crystal, symmetry, measured, theory, bulk modulus [GPa]
alpha-quartz silicon dioxide, -, bulk modulus 37.4 GPa (quartz), rigid-ion Morse (force field), 38
Ti4S5TeSe2, Cm, -, PET-OMat-S (machine-learned potential), 41